DFT results

Crystal; Symmetry; Functional; Mean atomic volume [Å3/atom]
tetragonal MgRh2Si2; I4/mmm; r2SCAN meta-GGA; 16